Calculations on cementite-type Pd3P with GGA-PBEsol yield a density of electronic states g(E) within roughly 0.4 eV on either side of the Fermi level of 0.384 states/eV per atom.

With HSE, we obtain for a two-dimensional structure of Zr8S8Te3Se5 a calculated band gap Eg of 0.69 eV.

Calculations on GeSi2C2Sn in Imm2, orthorhombic with r²SCAN yield a density of electronic states g(E) within roughly 0.2 eV on either side of the Fermi level of 0.221 states/eV per atom.

Calculations on the (100) face of ZrTiO4 (zirconium titanate) in I-4m2, tetragonal (3.9 Å film) with GGA-PBEsol (remark: doubtful: it includes the strain energy of another functional's geometry) yield a surface energy σ of 0.72 J m-2.

With r²SCAN, we obtain for the Nb_V defect in rock-salt vanadium monocarbide in Fm-3m, cubic (1 in 16) a density of electronic states g(E) within roughly 0.4 eV on either side of the Fermi level of 0.524 states/eV per atom.

Calculations on the Ga_Mg defect in Mg4SnSiO8 in F-43m, cubic (1 in 8) with rSCAN (remark: doubtful: it includes the strain energy of another functional's geometry) yield an energy of substitution of 4.29 eV.

Calculations on MgGeO2 in Pnma, orthorhombic with GGA-PBEsol yield a volume of 13.4 A^3/atom.

With GGA-PBE, we obtain for Ru7Rh3 in P-6m2, hexagonal (remark: doubtful: it includes the strain energy of another functional's geometry) a formation energy of 0.01 eV per atom.

Calculations on LaB2 in Fmmm, orthorhombic with GGA-PBEsol yield a volume of 18.2 A^3/atom.

Calculations on the Ag2PdSn (11-20) surface in P3m1, trigonal (6.1 Å film) with PET-OMAD-S (machine-learned potential) yield a surface energy σ of 0.77 J m-2.

Calculations on a neutral P vacancy (next to 3 Os and 6 Ti) in TiOsP in P31m (27-atom cell, from the pure elements) with GGA-PBEsol yield a formation energy E_f of 3.91 eV.

With LDA, we obtain for MoSeTe in P63mc, hexagonal a compression modulus of 50 GPa.

Calculations on GeSn2N4 in P21/m, monoclinic with GGA-PBEsol (remark: doubtful) yield a formation energy of 0.13 eV per atom.

With SevenNet-0 (machine-learned potential), we obtain for Cl substituting for N (site 3 of 3) in Zr6CN3 in R3 (1 in 12) an energy of substitution of 1.67 eV.

Calculations on the B1 strontium sulphide (001) surface (11.8 Å film) with GGA-PBEsol yield an EA of 2.25 eV.

Calculations on the Lu_Sr defect in SrCu2O3 in Pmmn, orthorhombic (1 in 8) with WC yield a density of electronic states g(E) within roughly 0.4 eV on either side of the Fermi level of 0.323 states/eV per atom.